Calculated properties

AlGaAs<sub>2</sub> (110) with a Ti overlayer
functional: DFT (r2SCAN)
interfacial energy: -0.83 J/m2

P-31m BaSb2O6(11-20) on F-43m CdS(100)
functional: r2SCAN+rVV10
work of separation: 1.17 J/m2
shortest interatomic distance across the interface: 2.13 Å
interface dipole: -1.06 eV